Computed values

1. Pb3Sn2Ge3Te2Se6 [Cm]: rVV10 (remark: doubtful: the cell and its end members may not have kept one structure) mixing enthalpy with respect to Pm SnGe3TeSe3 and Pm SnPb3TeSe3 36.04 meV/atom